According to DD-RSH-CAM, interstitial Au in cubic Y2O3 (Ia-3) has a distance from the Au atom to its nearest neighbour, O (charge +5) of 1.99 Å, a distance from the Au atom to its nearest neighbour, O (charge +4) of 2.01 Å, a distance from the Au atom to its nearest neighbour, O (charge +3) of 2.01 Å and a distance from the Au atom to its nearest neighbour, O (charge +1) of 2.00 Å. According to rev-vdW-DF2, an adsorbed platinum cluster of 3 atoms on clean MgO(100) (before reaction with the surface) (remark: the same calculation in r2SCAN+rVV10 missed its lab check) has an energy of the heaped or upright form less the flat-lying form of -0.89 eV. According to HSE06 on r2SCAN geometries, an O atom (bonded to 3 Ga; 3.19 Å from the defect) at an O vacancy holding two H (charge +2; as one H on metal and a hydroxyl; the missing O was bonded to 2 Ga and 1 Zn; nearest metals Ga at 1.7 Å, Ga at 2.1 Å, Zn at 2.2 Å, Zn at 3.3 Å and Zn at 3.5 Å) in amorphous Ga-Zn oxide (Ga:Zn = 1:1) (remark: such values missed their lab check; a learned potential made the glass) has a quadrupole coupling C_Q of ¹⁷O of 5.58 MHz. At the r2SCAN ΔSCF on r2SCAN+rVV10 geometries level, a C atom (in CH3Ga; bonded to 3 H and Ga) of reacted GaMe3 (split into CH3Ga (on Ru) and 2 × CH3 (on Ru)) on Ru(0001) surface with a 1/4 ML p(2×2) oxygen adlayer in hcp hollow sites (adsorbed at an areal density of 0.99/nm²) (remark: not checked against measurements; other products may be lower) shows a core-level C 1s binding-energy shift (relative to C bonded to 3 H and Ga in gaseous GaMe3, after adding the adsorbate-free surface's work function) of -0.71 eV, an initial-state part of the C 1s shift (relative to C bonded to 3 H and Ga in gaseous GaMe3, after adding the adsorbate-free surface's work function) of 1.42 eV and a final-state (screening) part of the C 1s shift (relative to C bonded to 3 H and Ga in gaseous GaMe3, after adding the adsorbate-free surface's work function) of -2.13 eV. At the PBE0-D3(BJ)//ωB97X-D3(BJ) level, the gas-phase bond fission of PI₃ yielding PI₂ + I (remark: not checked against measurements) shows a bond dissociation energy at 0 K of 1.89 eV. At the CCSD(T)//ωB97X-D3(BJ) level, the electron-induced breakup of a free SnH₂(SiH₃) molecule into structurally rearranged SnH(SiH₃)⁺, a neutral hydrogen atom and 2 outgoing electrons (remark: not checked against measurements) shows a thermochemical threshold energy at 0 K of 9.53 eV. According to ωB97M-V//PBE0-D3(BJ), the gas-phase reaction BiH2(NEt2) → BiH3 + EtN=CHMe (remark: not checked against measurements) has a reaction enthalpy at 298 K of 39.0 kJ/mol, a Gibbs energy of reaction at 298 K and 1 bar of -10 kJ/mol, a Gibbs energy of reaction at 500 K and 1 bar of -44 kJ/mol and a Gibbs energy of reaction at 700 K and 1 bar of -77 kJ/mol. According to RPBE, an ordered alloy formed by replacing 1 out of every 8 Al atoms with In in AlN (P6₃mc, hexagonal) (hexagonal wurtzite, P3m1-symmetric Al₇InN₈ cell with no net charge, shear deformation in the (10-10)[-12-10] system, otherwise stress-free) (remark: not checked against measurements; earlier instabilities weren't tested) has an ideal shear strength (first peak of the true stress) of 16.4 GPa, an engineering shear strain at the peak stress of 22.8 % and a change in the ideal shear strength from the pure host's of -8.9 %. At the transition-state theory on rev-vdW-DF2//r2SCAN+rVV10 level, the reaction N-Hf(C5H5)(NMe2)2* + N2H4 → N-Hf(C5H5)(NMe2)(NHNH2)* + HNMe2 (co-reactant's ligand exchange; following N-H* + HfCp(NMe2)3 → N-Hf(C5H5)(NMe2)2* + HNMe2; the grafted Hf is bonded to one NH of the surface) on β-Si₃N₄(0001) bearing 6.0 NH₂ groups and 6.0 NH groups per nm² (surface supercell of 1.50 nm²) (remark: r2SCAN+rVV10 missed its lab check on barriers) shows a log10 of the rate constant of crossing the barrier in s⁻¹ (from the adsorbed state, 300 °C) of 5.4 and a log10 of the rate constant of crossing the barrier in s⁻¹ (from the adsorbed state, 400 °C) of 6.4. At the a collision-limit estimate on r2SCAN-D4//PBE0-D3(BJ) level, the gas-phase reaction WO2Me2 → WO2Me + Me (remark: not checked against measurements) shows a log10 of an upper bound on the high-pressure rate constant in s⁻¹ (200 °C) of -17.7, a log10 of an upper bound on the high-pressure rate constant in s⁻¹ (300 °C) of -11.4 and a log10 of an upper bound on the high-pressure rate constant in s⁻¹ (400 °C) of -7.0. According to r2SCAN molecular dynamics, one impact of a neutral 25 eV He atom on adsorbate-free W(100) (incident along the normal, on a line that passes 0.53 Å from W at the top and 1.73 Å from W 1.5 Å below the top, slab at 0 K) (remark: one trajectory, not a mean) has a greatest depth of the He (below the host's highest atom, negative above it) of -0.80 Å, a closest approach of the projectile to any W atom of 1.04 Å and a greatest recoil energy of any of the slab's W atoms of 1.23 eV. At the LDA on r2SCAN geometries level, the ISF lying in the (111) plane of C (Fd-3m, cubic) (n-type, carrier concentration 2×10²⁰ cm⁻³) (remark: not checked against measurements) shows a fault energy of 278 mJ/m².